1. rhombohedral Cd1 Mg1 Te2 (R3m), ε_biax = -1% in the (0001) plane: GLLB-SC directional harmonic mean hole mass ⟨1/mh*⟩⁻¹ 0.316 m0
2. cubic Al3 N4 Y1 (Pm-3m), using the YSc3N4 cell parameters: DFT-HSE06 calculated energy gap 1.40 eV
3. L12 Fe3Ga, [001] axis strained uniaxially by +1.5%: DFT (LDA) net magnetization 1.67 μ_B/atom
4. orthorhombic Cr1 K1 O3 Tl2 (Pnma): PBE+U net magnetization 0.42 μ_B/atom
5. orthorhombic Mo1 O9 W2 (Cmmm), ε_biax = -1% in the (010) plane: HSE06@PBE calculated energy gap 1.84 eV
6. cubic Ru1 Si2 (Fm-3m): MACE-MPA-0 (machine-learned potential) (remark: doubtful: the cell is unstable against strain in DFT) C11 121.9 GPa, C12 171.8 GPa, C44 18.74 GPa
7. orthorhombic C2 Ge1 Sn3 (Imm2): DFT-PBE (remark: without LO-TO splitting) highest Γ-point phonon frequency 617 cm⁻¹
8. cubic rubidium hexafluorosilicate (Fm-3m): DFT-r2SCAN mean atomic volume 16.5 Å³ per atom
9. monoclinic Ga1 In5 P6 (Pm), [010] axis strained uniaxially by -1.5%: PET-OMat-S+D3(BJ) (machine-learned potential) ΔE vs. the undeformed cell 1.548 meV per atom, uniaxial stress (+ tensile, − compressive) -1.337 GPa
10. hexagonal Cu1 Sm1 Sn1 (P63mc): DFT-PBEsol degree of spin polarisation around EF 83.03 %, largest single-site spin moment (m_max) 5.344 μB
11. monoclinic Al1 Mn1 O8 W2 (Pc): PBE+U net magnetization 0.00 μ_B/atom
12. wurtzite AlSb (P63mc): DFT-PBEsol (remark: doubtful) static dielectric constant ε0 13.0 [experiment: AlSb (zincblende, F-43m): static permittivity = 11]
13. tetragonal C3 Hf2 V1 (I4/mmm): DFT-PBE (remark: doubtful: it includes the strain energy of another functional's geometry) formation energy per atom -0.67 eV/atom
14. monoclinic Ag2 Pb1 S4 Sn1 (C2/m): DFT-PBEsol lattice parameter along the a axis 12.48 Å, b-axis length 3.870 Å, unit cell dimension c 6.811 Å, ρ 6.892 g/cm^3, average nearest-neighbor distance ⟨dNN⟩ 2.671 Å, conventional unit cell angle β 101.0 deg
15. B2 ScAl (Pm-3m): DFT-PBEsol electronic density of states near the Fermi level (within about 0.2 eV) 0.408 states/eV per atom, average electron speed at the Fermi level 4.488 10⁵ m/s, G_Hill 44.18 GPa, Hill-averaged Young's modulus 112.4 GPa, C11 98.40 GPa, C12 74.21 GPa
16. Bi1 Ge1 Sb1 Se4, 2D slab: DFT-r2SCAN (remark: doubtful) electron affinity (EA) 5.62 eV
17. trigonal Mg1 O2 Zn1 (P3m1), ε_biax = +1% in the (11-20) plane: DFT-PBEsol (remark: without LO-TO splitting) highest Γ-point phonon frequency 530 cm⁻¹
18. germanium-I: PW91 (remark: doubtful) electronic density of states near the Fermi level (within about 0.2 eV) 0.028 states/eV per atom
19. trigonal Mo1 N4 Nb2 Ti1 (P-3m1): AM05 electronic density of states near the Fermi level (within about 0.2 eV) 0.406 states/eV per atom
20. cubic Fe4 La1 Sb12 (Im-3): DFT-PBE formation energy per atom -0.23 eV/atom
21. SnPbGe2 (Pmm2), +4.5% shear strain between [010] and [100]: MACE-MPA-0 (machine-learned potential) ΔE vs. the undeformed cell 1.490 meV per atom, shearing stress (τ) 0.348 GPa
22. Ag2ClI (P3m1): DFT-PBEsol ρ 5.337 g/cm^3, average nearest-neighbor distance ⟨dNN⟩ 2.616 Å, lattice parameter along the a axis 4.387 Å, unit cell dimension c 7.059 Å, average of the 4 shortest interatomic distances from the Ag site 2.679 Å
23. rhombohedral Ag1 P2 Ta1 (R-3m), at a pressure of 5 GPa: DFT-PBE calculated energy gap 0.00 eV
24. Hf3TiN2 (Amm2), +1.2% uniaxial strain along [001]: DFT-PBEsol electronic density of states near the Fermi level (within about 0.2 eV) 0.440 states/eV per atom, ΔE vs. the undeformed cell 1.988 meV per atom, uniaxial stress (+ tensile, − compressive) 3.897 GPa